compound & system & method & remark & result \\
\hline
hydrogen-passivated Si0.5Ge0.5(100)-2×1 surface (one H on each dimer atom) & C atom (in C6H18AlN3; bonded to 3 H and N; C-N 1.49 Å; one of 2 alike) of reacted Al(NMe2)3 (inserted into a surface Ge-Si bond), adsorbate coverage of 0.82 per nm² & HSE06 ΔSCF on r²SCAN+rVV10 geometries & its lab check passed, but had no case like this; one random arrangement of the alloy; other products may be lower & core-level C 1s binding energy (from the vacuum level of the adsorbate-free surface, calibrated to one measured line) 290.62 eV \\
AsH3 on hydroxyl-covered monoclinic HfO2 (-111) with μ1-OH, bridging OH and H2O densities of 2.3, 2.3 and 2.3 nm⁻², respectively & intact molecule, surface coverage 0.76 nm^-2 & rev-vdW-DF2//r²SCAN+rVV10 & not checked against measurements & adsorption energy (negative if bound) -0.43 eV \\
reaction Rh(CH2CHCHCH2)Cp(g) + 15/2 H2(g) → Rh(s) + CH2CHCHCH2(g) + 5 CH4(g) & - & rev-vdW-DF2 & this method missed its lab check, putting depositions too far uphill & electronic reaction energy -6.13 eV; reaction free energy with each gas at 1 bar (200 °C) -4.00 eV; reaction free energy with each gas at 1 bar (300 °C) -3.80 eV; reaction free energy with each gas at 1 bar (400 °C) -3.56 eV \\
otherwise H-covered AlN(0001) & reaction SiH3* + H* → SiH4(g) (recombinative desorption) at two neighbouring top atoms (Al-SiH3 and Al-H), H on three top atoms in four, 1.00 nm² cell & r²SCAN+rVV10 & - & zero-point correction to the reaction energy (to the separated products) -0.07 eV \\
β-Si3N4(0001) with 6.0 NH2 and 6.0 NH per nm² & reaction Hf-N-H* + Si2Cl6 → Hf-N-Si(SiCl3)Cl2* + HCl (next cycle's ligand exchange; following N-H* + HfCl4 → N-HfCl3* + HCl and then N-HfCl3* + NH3 → N-HfCl2(NH2)* + HCl and then N-HfCl2(NH2)* + NH3 → N-HfCl(NH2)2* + HCl and then N-HfCl(NH2)2* + NH3 → N-Hf(NH2)3* + HCl; the grafted Hf is bonded to one N and two NH2 of the surface; SiCl3 = trichlorosilyl), 1.50 nm² cell & RPBE//r²SCAN+rVV10 & r2SCAN+rVV10 missed its lab check on barriers; a higher saddle may lie on the way; a lower path may exist; the path ends above the lowest product, and the step's own rise may be far lower & overall barrier (largest rise from any state to a later one, desorption included) 0.67 eV \\
amorphous gallium-zinc oxide (1:1 Ga:Zn) & Ga atom (with a share of the trapped electrons; neighbours O at 1.85, 1.87 and 1.94 Å; nearest metal Ga at 2.59 Å; 3.73 Å from the defect) at interstitial H (charge -1; as a hydroxyl; nearest metals Zn at 2.2 Å, Zn at 2.4 Å, Ga at 2.5 Å, Ga at 3.0 Å and Ga at 3.0 Å) & r²SCAN ΔSCF & not checked against measurements; a learned potential made the glass; metals trap two of the electrons; includes a lasting rearrangement of the glass; without the cell's charged background, about 0.2 eV higher per unit of positive charge & core-level Ga 2p binding-energy shift (relative to its element's mean in the defect-free film) -0.32 eV \\
cluster of 2 tantalum atoms on a silanized, (101)-oriented α-cristobalite SiO2 substrate with 2.4 trimethylsilyloxy and 2.4 OH groups per square nanometre & most stable isomer lying flat on the surface & r²SCAN+rVV10 & may include a change of the surface itself; an atom lies within the surface; the flat form isn't level & shortest Ta-Ta distance within the cluster 2.33 Å; shortest distance to a surface H atom 1.96 Å; net Bader charge on the cluster 1.13 e; net Hirshfeld spin moment on the cluster 0.0 μB; adhesion energy against the free cluster frozen in this shape (positive if bound) 2.40 eV \\
amorphous indium-zinc oxide (2:1 In:Zn) & O atom (neighbours Zn at 2.05 Å (which has 5 O), In at 2.07 Å (5 O), In at 2.20 Å (5 O), In at 2.38 Å (6 O); 3.78 Å from the defect) at an O vacancy (charge 0; the missing O was bonded to 3 In and 1 Zn; nearest metals Zn at 1.8 Å, In at 1.8 Å, In at 2.5 Å, In at 2.7 Å and Zn at 3.8 Å), broadening of 1 eV, energy axis shifted so the ZnO peak matches experiment & LAK with a full core hole on r²SCAN geometries & not checked against measurements; a learned potential made the glass & peak cross-section of the O K-edge absorption (1st of 2 peaks) 0.94 Mb; peak cross-section of the O K-edge absorption (2nd of 2 peaks) 0.70 Mb \\